Calculated properties

SrZrPI (R3m) | PET-OMat-S (machine-learned potential) | cell volume per atom: 27.5 Å³ per atom
Hf2Ti3CN4 (I4mm) | r²SCAN+D3(BJ) | mean density of states in a window of roughly ±0.4 eV centred on EF: 0.356 states/eV per atom